otherwise H-covered Si(110), gain peak (mostly the symmetric B-H stretch of BH2 bonded to Si) in the infrared difference spectrum (after less before, reacting groups only, field normal to the surface, 20 cm-1 line width) of the step BH3(g) → BH2* + H* (at two bonded surface atoms (bare Si and bare Si)), 1.3 nm² cell by r2SCAN+rVV10 (remark: the product may have lower forms) → harmonic vibrational wavenumber ν̃ 2565 1/cm
amorphous SiO2 with 4.1 OH per nm², band of the bend of OH bonded to Si (mixed with the antisymmetric Si-O stretch of O bonded to two Si; the 2nd highest in wavenumber of 3 such; one mode per cell) at the reacting site before the step O-H* + O-SiMe2(NMe2)* → (O)2SiMe2* + HNMe2 (earlier: SiMe2(NMe2)2 binds at O-H and loses NMe2 as HNMe2), 1.5 nm² cell by DFT-PBEsol (remark: such values missed their lab check in r2SCAN+rVV10; one small patch, and a learned potential made the glass) → harmonic vibrational wavenumber ν̃ 1120 1/cm